Q: What does r2SCAN, against HSE06's band edges give for a nitrogen substitutional on oxygen in LaAu3O6 [C2/c, No. 15]?
A: The donor CTL below the CB minimum is 2.63 eV, the acceptor level above the VBM is 2.20 eV, the depth of the defect's deepest level from the nearer band edge is 0.68 eV, the acceptor PL peak energy is 1.88 eV and the classical capture barrier is 2.78 eV.